DD-RSH-CAM predicts that Nb on Ge's site in GeSi3 (space group P-4m2) (an ordered alloy) has a distance between Nb and its nearest neighbor Si in the +1 charge state of 2.44 angstrom, an off-center displacement of Nb (charge state +1) of 0.89 angstrom, a distance between Nb and its nearest neighbor Si in the 0 charge state of 2.46 angstrom, an off-center displacement of Nb (charge state 0) of 0.59 angstrom, a distance between Nb and its nearest neighbor Si in the -1 charge state of 2.48 angstrom and an off-center displacement of Nb (charge state -1) of 0.03 angstrom.
hybrid DFT (HSE06) gives Nb at the C position (NbC) in 4H-SiC (site 2a, first coordination shell 4 × Si, average site–Si distance 1.89 Å) a distance between Nb and its nearest neighbor Si in the 0 charge state of 2.25 angstrom, an off-center displacement of Nb (charge state 0) of 1.02 angstrom, a distance between Nb and its nearest neighbor C in the -1 charge state of 2.25 angstrom and an off-center displacement of Nb (charge state -1) of 1.00 angstrom.